ωB97M-V//ωB97X-D3(BJ) gives the gas-phase dissociative ionization e⁻ + BEtCl2 → BEtCl⁺ + Cl + 2 e⁻ (remark: not checked against measurements) a thermochemical threshold energy at 0 K of 11.74 eV. scalar-relativistic Hartree-Fock predicts that an isolated neutral Ga–Ag atom pair (classical trajectories on the repulsive branch of the lowest potential curve found, at the stated c.m. energy) (remark: not checked against measurements) has a momentum-transfer cross section (at 100 eV) of 4.43 Å², a momentum-transfer cross section (at 300 eV) of 2.83 Å², a momentum-transfer cross section (at 1000 eV) of 1.52 Å² and a momentum-transfer cross section (at 3000 eV) of 0.814 Å². HISS + transition-state theory with a kT/h prefactor predicts that V_O defect in the interface region of a-Al2O3 on a-InGaZnO4 (0.4 Å into the amorphous Al2O3 from interface 2, total charge +1, reaction: H in the O vacancy → the vacancy + H on a nearby anion) (remark: one path at one site in one model; not checked against measurements) has a log10 of the zero-point-corrected forward rate per second (at 125 °C) of -6.6 and a log10 of the zero-point-corrected forward rate per second (at 400 °C) of 1.6. HSE06 gives Ta on Hf's site in HfO2 (Pca21) (net spin 1 μB at charge -2 and 0 μB at charge -3, in a metastable form at charge -3) (remark: one charge is never the lowest (negative U); such values missed their lab check) a relaxation energy (charge -2, from the geometry of charge -3) of 1.24 eV, a Huang Rhys factor (charge -2, from the geometry of charge -3) of 47, an effective phonon energy (charge -2, along the -2/-3 configuration coordinate) of 22 meV, a relaxation energy (charge -3, from the geometry of charge -2) of 1.11 eV, a Huang Rhys factor (charge -3, from the geometry of charge -2) of 53 and an effective phonon energy (charge -3, along the -2/-3 configuration coordinate) of 16 meV. PBEsol (partly with r2SCAN force constants) + T-matrix and Boltzmann transport predicts that Mo on Al's site in zinc-blende AlP (F-43m) (charge +1, 2 unpaired electrons, no free-carrier scattering, 1e20 defects/cm³) (remark: the same calculation in r2SCAN missed its lab check on dopants that give free carriers; the defect's scattering is probably a little low; leaves out scattering by the defect's spin or reorientation) has a mean phonon-defect scattering rate from the force-constant change alone (1 THz) of 0.074 ns⁻¹, a mean phonon-defect scattering rate from the force-constant change alone (1.5 THz) of 0.44 ns⁻¹, a mean phonon-defect scattering rate from the force-constant change alone (2 THz) of 1.7 ns⁻¹, a mean phonon-defect scattering rate from the force-constant change alone (3 THz) of 18 ns⁻¹, a mean phonon-defect scattering rate from the force-constant change alone (4 THz) of 49 ns⁻¹ and a mean phonon-defect scattering rate from the force-constant change alone (6 THz) of 47 ns⁻¹. RPBE//rev-vdW-DF2 predicts that the reaction Cu(Me-amd)* → Cu(CH3NC(CH3)NCH2)* + H* on Al-terminated θ-CuAl2(001) (Me-amd: N,N'-dimethylacetamidinate) (remark: the surface itself rearranges) has an activation barrier from the adsorbed reactant of 1.30 eV and an energy of the transition state relative to the gas-phase reactant of -2.11 eV. r2SCAN ΔSCF on HSE06 geometries gives an N atom (bonded to 3 Si at 1.69 to 1.72 Å; 4.9 Å from the defect's centre; 1.9 Å into the amorphous Si4O5N2 from the interface) at interstitial H (charge -1; 1.4 Å into the Si from the interface) in a stack of Si(001) with an overlayer of Si4O5N2 (remark: atoms' shifts narrowly missed their lab check; one small model of the interface) a core-level N 1s binding-energy shift (relative to the mean line inside the amorphous Si4O5N2 without the defect) of -1.17 eV. r2SCAN + transition-state theory with a kT/h prefactor gives defect-free O site near the all-amorphous interface of Al2O3 on InGaZn4O7 (1.0 Å into the amorphous InGaZn4O7 from interface 1, total charge +1, reaction: among the atoms of O-H, a step that breaks Zn-O and O-H and forms In-O and O-H) (remark: one path at one site in one model; a more direct path may be much lower; not checked against measurements) a log10 of the zero-point-corrected forward rate per second (at 125 °C) of 6.2 and a log10 of the zero-point-corrected forward rate per second (at 400 °C) of 9.2. r2SCAN+rVV10 on rescaled PBEsol geometries gives the step along [001] on the (110) surface of Ta (Im-3m) (unreconstructed, one layer high, from the vicinal (310) surface with terraces 4.6 Å wide) (remark: this method missed its lab check) a step formation energy per period of 503 meV and a step formation energy per length of 152.4 meV/Å. transition-state theory on r2SCAN+rVV10 gives the reaction Cl* + SiH3Me → H* + SiH2MeCl (SiH3Me = methylsilane) on chlorine-passivated Si0.5Ge0.5(100)-(2×1) surface with a single Cl on every dimer atom (A = 1.22 nm², P = 10 Pa) (remark: this method missed its lab check on sticking probabilities; one random arrangement of the alloy) a Arrhenius activation energy of the reaction from the adsorbed state (250 °C) of 1.21 eV, a log10 of the prefactor of the reaction from the adsorbed state in s⁻¹ (250 °C) of 11.0, a log10 of the rate constant of the reaction from the adsorbed state in s⁻¹ (250 °C) of -0.6, a log10 of the reverse rate constant in s⁻¹ (250 °C) of -0.8 and a log10 of the reaction probability per collision (250 °C) of -14.2. r²SCAN gives an O atom (bonded to 1 In and 3 Zn; 3.68 Å from the defect) at interstitial H (charge -1; as a hydroxyl; nearest metals In at 2.5 Å, In at 2.6 Å, Zn at 2.6 Å, Zn at 2.7 Å and In at 2.9 Å) in amorphous phase of In-Ga-Zn-O with 5:1:6 cation stoichiometry (remark: not checked against measurements; a learned potential made the glass; it may ionize in a larger cell; metals trap two of the electrons, and in HSE06 such forms are almost never as stable as charge +1; includes a lasting rearrangement of the glass; without the cell's charged background, about 0.2 eV higher per unit of positive charge; with the core hole its sign may differ) an initial-state O 1s binding-energy shift (relative to its element's mean in the defect-free film) of -0.44 eV and an initial-state O 1s binding-energy shift (relative to the same atom without the defect) of -0.18 eV. transition-state theory on optB88-vdW//r2SCAN+rVV10 predicts that bis(ethylcyclopentadienyl)ruthenium adsorbed on a full inhibitor layer of aniline (bound by aniline → C6H6N* + ½ H2; 2.0 per nm²), less one molecule per cell, on bare Co(0001) (1.47 nm² cell, gas at 10 Pa) (remark: not checked against measurements; with estimated vibrations) has a log10 of the equilibrium fractional coverage by the intact molecule, ignoring reactions (250 °C) of -3.8. harmonic free energies on rev-vdW-DF2 predicts that an adlayer of NH3 on Si-terminated CoSi2(111) (1.12 nm² cell) (remark: not checked against measurements; rough, and ignores reactions) has an equilibrium coverage (200 °C, under 10 Pa of NH3) of 0.0 per nm², an equilibrium coverage (300 °C, under 10 Pa of NH3) of 0.0 per nm² and an equilibrium coverage (400 °C, under 10 Pa of NH3) of 0.0 per nm². LC-ωPBE-D3(BJ)/SMD//B3LYP-D4 predicts that the aqueous cleavage of the Si-N bond of Si(NHSiH3)(NH2)2-NHSiH3 (a cluster model of silicon nitride) by acid hydrolysis with H3O⁺ (3 further explicit waters, etchant at 1 mol/L, associative path) (remark: this method missed its lab check; probably overstates the barrier, as another protonated group would leave first; ωB97M-V's Si-N barriers are far below those from measured etch rates) has a Gibbs energy barrier at 25 °C (largest rise from the reactants or any minimum reached first) of 67.3 kJ/mol and a log10 of the Eyring rate per bond in s⁻¹ (25 °C, 1 mol/L of etchant) of 1.0. HSE06 on r2SCAN geometries predicts that an In atom (bonded to 6 O at 2.07 to 2.41 Å) in amorphous phase of In-Ga-Zn-O with 1:1:2 cation stoichiometry (pristine, quenched model 3) (remark: such values missed their lab check, which had only other elements; a learned potential made the glass) has a quadrupole coupling C_Q of ¹¹⁵In of 315 MHz. rev-vdW-DF2 predicts that Pt in place of one Si atom 4.4 Å below the Si-terminated tetragonal WSi2(112) surface (remark: this method missed its lab check on pure metals) has a substitution energy (Pt taken from solid Pt, Si returned to solid Si) of 1.87 eV. ωB97M-V//ωB97X-D3(BJ) predicts that gaseous SnMe2F2 (name: difluorodimethyltin) has a C 2p share of the orbital emptied by vertical ionization of 65 %, a F 2p share of the orbital emptied by vertical ionization of 14 %, a Sn 5p share of the orbital emptied by vertical ionization of 11 %, a H 1s share of the orbital emptied by vertical ionization of 5 % and a root-mean-square radius of the orbital emptied by vertical ionization of 2.1 Å. HSE06 on r2SCAN+rVV10 geometries gives Hf0.5Zr0.5O2:Ce (Pca2₁, Ce on 6.25% of cation sites) ((111)-oriented film at -2% epitaxial strain, biaxial, one Hf15Zr15Ce2O64 special quasirandom structure, uniform switching through the t-phase) a calculated band gap (at the transition state) of 4.29 eV. scalar-relativistic MP2 gives an isolated pair of neutral Fe and Co atoms (lowest electronic state found, relative to the separate atoms) (remark: not checked against measurements; less sure, as one determinant describes the pair poorly) an interaction energy (0.8 Å apart) of 177.7 eV, an interaction energy (1.6 Å apart) of 1.789 eV and an interaction energy (1.8 Å apart) of -1.158 eV. RPBE//rev-vdW-DF2 gives SiClCH3 adsorbed on Si/Ti-terminated Ti5Si3(0001) (remark: the same calculation in rev-vdW-DF2 missed its lab check; its magnetic state may differ from rev-vdW-DF2's; the program warned about an electronic state; some starts fell apart, so it may be short-lived) a formation energy (against CH4(g), SiH4(g), HCl(g) and H2(g)) of -1.24 eV. r2SCAN+rVV10 gives Si(111), each top Si atom capped by one H, after adsorption of 0.9 HCl nm⁻² (1.15 nm² slab cell) (remark: a rebuilt layer, which a real surface needn't reach; this method missed its lab check on level shifts) a shift of the vacuum level from the unmodified surface (against the potential deep in the slab) of 0.32 eV. r²SCAN gives Cl interstitial migration in theta-Al2O3 (path: the lowest for long-range travel along one line, charge -1) (remark: not checked against measurements) a lowest principal value of the saddle's elastic dipole less the ground state's orientation average (positive if it expands the crystal) of -16.9 eV, a middle principal value of the saddle's elastic dipole less the ground state's orientation average (positive if it expands the crystal) of -2.6 eV and a highest principal value of the saddle's elastic dipole less the ground state's orientation average (positive if it expands the crystal) of 16.2 eV. r2SCAN+rVV10 gives La,Ta-codoped polar orthorhombic ZrO2 (Pca2₁) with 12.5% La and 12.5% Ta on the cation sites (zero stress, one Zr24La4Ta4O64 SQS supercell, coherent switching path through the t-phase) (remark: the polar phase is strongly distorted) a volume per cation site (at the transition state) of 35.25 Å³ and a calculated band gap (at the transition state) of 4.25 eV. r2SCAN-D4//PBE0-D3(BJ) gives the gas-phase reaction Rh(Me-amd)(CO)2 + H2 → RhH(CO)2 + HMe-amd (Me-amd: N,N'-dimethylacetamidinato) (remark: not checked against measurements) a reaction enthalpy at 298 K of 136.7 kJ/mol. HSE06 on r2SCAN geometries gives an O atom (bonded to 3 In and 1 Ga; 3.31 Å from the defect) at interstitial H (charge -1; as a hydroxyl; nearest metals In at 2.7 Å, In at 2.7 Å, In at 2.9 Å, In at 3.0 Å and Ga at 3.0 Å) in amorphous In-Ga-Zn oxide (In:Ga:Zn = 3:1:1) (remark: such values missed their lab check; a learned potential made the glass; metals trap two of the electrons, and in HSE06 such forms are almost never as stable as charge +1) a quadrupole coupling C_Q of ¹⁷O of -1.51 MHz. r2SCAN+rVV10 predicts that clean RuAl(110) with adsorbed SiH3(NiPr2) (associative (non-dissociative) adsorption at 1.00 nm⁻²) (remark: at best metastable, as a reacted form is lower in r2SCAN+rVV10) has a shortest bond from adsorbate H to surface Ru of 2.03 Å, a largest change in C-H bond length on adsorption of 0.052 Å, a largest change in Si-N bond length on adsorption of 0.020 Å and a largest change in C-N bond length on adsorption of -0.017 Å. r²SCAN gives Pca2_1 HfO2:(Al,Sc) with 6.25% Al and 6.25% Sc on the cation sublattice and 3.12% charge-compensating V_O on the O sublattice (unstressed, a single quasi-random Hf28Al2Sc2O62 supercell, uniform P reversal in which polar and spacer layers trade places) (remark: not checked against measurements) a switching barrier of 41.8 meV per formula unit, an energy of the reversed state relative to the start, with the dopants left in place of 28.2 meV per formula unit and a spontaneous polarization (half the charge switched along c) of 40.0 μC/cm². RPBE gives interstitial C at the 1/2⟨110⟩ edge dislocation in Ni (Fm-3m) (Burgers vector 1/2⟨110⟩, line along ⟨112⟩, glide plane (111), one defect per 8.7 Å of line) a distance from C to its nearest atom (at the core) of 1.85 Å, a Löwdin charge of C (at the core) of -0.98 e, a Hirshfeld moment of C (at the core) of 0.02 μB, a distance of its best site from the core's centre of 4.6 Å and an excess Voronoi volume of its best site in the clean core of 5.3 %. r2SCAN+rVV10 gives the band of the bend of H bonded to two Si (mixed with the bend of SiH bonded to two Ge; the higher in wavenumber of 2 such; one mode per cell) at the reacting site after the step Cl* + H* → HCl(g) (with both atoms from the first of two neighbouring top atoms that aren't dimerised (SiH-Cl and SiH-H); each site atom also has an outer H) on otherwise H-covered Ge(001)-2×1, with its top layer of Si (2.6 nm² per periodic cell) (remark: the product may have lower forms) a harmonic wavenumber of 770 cm-1 and a harmonic wavenumber with D in place of H of 567 cm-1. r2SCAN+rVV10 predicts that Nb(NMe2)5 adsorbed on α-cristobalite SiO2(101) with 4.9 single silanols per nm² (associative (non-dissociative) adsorption at 0.61 nm⁻²) has a net Bader charge on the adsorbate of 0.09 e and a vacuum level shift on adsorption of -0.44 eV. ωB97X-D3(BJ) gives gaseous InCl2⁻ (singlet, anion of: indium dichloride) a harmonic wavenumber (mode 1 of 3 in ascending order) of 89 cm-1, a harmonic wavenumber (mode 2 of 3 in ascending order) of 231 cm-1 and a harmonic wavenumber (mode 3 of 3 in ascending order) of 252 cm-1. r²SCAN gives an O atom (bonded to 1 In and 2 Ga at 1.84 to 2.19 Å) in amorphous phase of In-Ga-Zn-O with 1:2:1 cation stoichiometry (pristine, quenched model 3) (remark: such values missed their lab check; a learned potential made the glass) a quadrupole coupling C_Q of ¹⁷O of 5.49 MHz and a field-gradient asymmetry η of 0.67.